First-principles data

Q: What does HSE06 ΔSCF on r2SCAN+rVV10 geometries give for a C atom (bonded to 3 H and N; one of 8 alike) of intact adsorbed Hf(NMe2)4 on a-HfO<sub>2</sub> (6.7 OH/nm²) (adsorbate coverage of 0.84 per nm²) (remark: its lab check passed, but had no case like this; one small patch, and a learned potential made the glass; at best metastable, as a reacted form is lower; a bond of the surface opens)?
A: The C 1s BE (vs. E<sub>vac</sub> of the adsorbate-free surface, one-point calibration to experiment) is 290.36 eV.

Q: What does r2SCAN ΔSCF on r2SCAN+rVV10 geometries give for a C atom (in C2F3O2; bonded to 2 O and C) of the adsorbed product of the step OH* + CF3COOH → O2CCF3* + H2O on (101) face of alpha-cristobalite SiO<sub>2</sub> carrying 4.9 hydroxyls per square nanometre as single silanols (adsorbate coverage of 0.61 per nm²) (remark: its lab check passed, but had no case like this; the product may have lower forms; less sure, as electrons probably drifted into a level that the hole pulls down)?
A: The C 1s BE (vs. E<sub>vac</sub> of the adsorbate-free surface, one-point calibration to experiment) is 295.60 eV.

Task: estimate the PBEsol ΔSCF on r2SCAN+rVV10 geometries result for a C atom (bonded to 2 H, C and Ga; one of 3 alike) of intact adsorbed GaEt3 on Si(100)-(2×1), with one OH and one H on each dimer, and every OH on the same side of the row (coverage 0.85 per nm²) (remark: its lab check passed, but had no case like this).
Answer: C 1s BE (vs. E<sub>vac</sub> of the adsorbate-free surface, one-point calibration to experiment) 287.65 eV

Q: What does r2SCAN ΔSCF on r2SCAN+rVV10 geometries give for a C atom (bonded to H, 2 C and Ru, and to Ru of the surface; one of 2 alike) of intact adsorbed Ru(EtCp)2 on uncovered (0001) face of ruthenium (adsorbate coverage of 0.99 per nm²) (remark: its lab check passed, but had no case like this; at best metastable, as a reacted form is lower)?
A: The carbon 1s electron binding energy below the Fermi level after calibration against a single experimental peak is 284.90 eV.

Task: estimate the r2SCAN ΔSCF on r2SCAN+rVV10 geometries result for a C atom (bonded to 2 H, C and Ga; one of 3 alike) of intact adsorbed GaEt3 on hydroxylated (0001) surface of α-Al<sub>2</sub>O<sub>3</sub> with a bridging OH density of 15.3 nm⁻² (adsorbate coverage of 0.73 per nm²) (remark: its lab check passed, but had no case like this).
Answer: C 1s BE (vs. E<sub>vac</sub> of the adsorbate-free surface, one-point calibration to experiment) 287.91 eV

Task: estimate the RPBE ΔSCF on r2SCAN+rVV10 geometries result for a C atom (bonded to H and 2 C, and to Mo of the surface; one of 2 alike) of intact adsorbed HfCp2Me2 on uncovered (110) face of molybdenum (adsorbate coverage of 0.89 per nm²) (remark: its lab check passed, but had no case like this; partly dissociated, with a bond stretched by over 18%; at best metastable, as a reacted form is lower).
Answer: carbon 1s electron binding energy below the Fermi level after calibration against a single experimental peak 284.05 eV